First-principles data

Compound; Space group; Theory; Result
BeHgS2; R3m; PBEsol; formation enthalpy -0.49 eV atom⁻¹
Pb2SnZnS4; Pm; MS2; theoretical smallest direct gap 1.685 eV